Computed values

[r²SCAN] Rh (Fm-3m), in uniaxial strain normal to (111), lateral lattice held (remark: not checked against measurements; run without spin, though a magnetic state lies lower at the highest stress; in r2SCAN an instability sets in before the peak): ideal strength in uniaxial strain (first peak of the true stress) = 41.3 GPa, engineering tensile strain at the peak stress = 21 %, ratio of the ideal strength to the longitudinal modulus = 0.076
[r²SCAN] cubic AlRu (Pm-3m), uniaxial deformation normal to the (111) planes, Poisson effect suppressed (remark: not checked against measurements; run without spin, though a magnetic state lies lower at the highest stress; in r2SCAN an instability sets in before the peak): ideal strength in uniaxial strain (first peak of the true stress) = 33.4 GPa, engineering tensile strain at the peak stress = 30 %, ratio of the ideal strength to the longitudinal modulus = 0.083
[HSE06 on r2SCAN geometries] rhombohedral LiNbO3 (R3c), LiNbO3 structure, strained along the (11-20) normal, in-plane lattice vectors fixed (remark: not checked against measurements): ideal strength in uniaxial strain (estimated at r2SCAN's peak strain) = 9.01 GPa
[RPBE] GaAs (F-43m), in uniaxial strain normal to (111), lateral lattice held (remark: not checked against measurements; in r2SCAN an instability sets in before the peak): ideal strength in uniaxial strain (first peak of the true stress) = 9.39 GPa, engineering tensile strain at the peak stress = 13.8 %
[HSE06 on r2SCAN geometries] cubic C (Fd-3m), uniaxial deformation normal to the (111) planes, Poisson effect suppressed (remark: not checked against measurements): ideal strength in uniaxial strain (estimated at r2SCAN's peak strain) = 98.9 GPa
[RPBE] hexagonal CSi (P63mc), 4H structure, uniaxial strain ⊥ (0001), zero transverse strain (remark: not checked against measurements): ideal strength in uniaxial strain (first peak of the true stress) = 42.7 GPa, engineering tensile strain at the peak stress = 15 %
[PBEsol] GaN (P63mc), wurtzite structure, in uniaxial strain normal to (0001), lateral lattice held (remark: not checked against measurements): ideal strength in uniaxial strain (first peak of the true stress) = 32.3 GPa, engineering tensile strain at the peak stress = 13.3 %
[PBEsol] hexagonal N4Si3 (P63/m), beta-Si3N4 lattice, one-dimensional strain perpendicular to the (10-10) planes, laterally clamped (remark: not checked against measurements; the crystal gives way abruptly): ideal strength in uniaxial strain (first peak of the true stress) = 54.1 GPa, engineering tensile strain at the peak stress = 20 %
[RPBE] cubic Cu (Fm-3m), uniaxial deformation normal to the (100) planes, Poisson effect suppressed (remark: not checked against measurements; in r2SCAN an instability sets in before the peak): ideal strength in uniaxial strain (first peak of the true stress) = 20.7 GPa, engineering tensile strain at the peak stress = 33 %
[RPBE] AlN (P63mc), wurtzite structure, in uniaxial strain normal to (11-20), lateral lattice held (remark: not checked against measurements; in r2SCAN an instability sets in before the peak): ideal strength in uniaxial strain (first peak of the true stress) = 44.1 GPa, engineering tensile strain at the peak stress = 27 %
[r²SCAN] monoclinic Ga2O3 (C2/m), prototype: β-Ga2O3, cell: b < c < a, beta = 104°, uniaxial strain ⊥ (100), lateral cell vectors fixed (remark: not checked against measurements; in r2SCAN an instability sets in before the peak): ideal strength in uniaxial strain (first peak of the true stress) = 14.5 GPa, engineering tensile strain at the peak stress = 9.0 %, ratio of the ideal strength to the longitudinal modulus = 0.060
[PBEsol] cubic W (Im-3m), uniaxial deformation normal to the (111) planes, Poisson effect suppressed (remark: not checked against measurements): ideal strength in uniaxial strain (first peak of the true stress) = 53.7 GPa, engineering tensile strain at the peak stress = 30 %